HSE06 on r2SCAN geometries predicts that an O atom (bonded to 2 In and 1 Zn; 2.86 Å from the defect) at an O vacancy holding one H (charge -1; as H on metal; the missing O was bonded to 1 In, 1 Ga and 2 Zn; nearest metals Ga at 1.9 Å, Zn at 2.4 Å, Zn at 2.5 Å, In at 2.9 Å and Ga at 3.4 Å) in amorphous InGaZnO4 (cooled at 270 K/ps) (remark: such values missed their lab check; a learned potential made the glass; it may ionize in a larger cell; metals trap two of the electrons, and in HSE06 such forms are almost never as stable as charge +1) has a ¹⁷O quadrupolar coupling constant C_Q of 4.46 MHz.